Simulation summary

With HSE06 hybrid DFT, we obtain for a silver dopant on a silicon site (Ag_Si) in β-SiC a distance from the Ag atom to its nearest neighbour, C (charge -2) of 2.14 Å and a displacement of the Ag atom from the lattice site (charge -2) of 0.01 Å.
Calculations on an O atom (bonded to 1 In and 2 Ga; 3.53 Å from the defect) at an O vacancy holding one H (charge -1; as H on metal; the missing O was bonded to 2 In and 1 Ga; nearest metals In at 1.6 Å, In at 2.0 Å, In at 2.9 Å, In at 3.5 Å and Ga at 3.5 Å) in low-density amorphous structure of InGaZnO4 at 5.24 grams per cubic centimetre with HSE06 on r2SCAN geometries (remark: such values missed their lab check; a learned potential made the glass; metals trap two of the electrons, and in HSE06 such forms are almost never as stable as charge +1; the sign means little, as η is near 1) yield a quadrupole coupling C_Q of ¹⁷O of 5.02 MHz.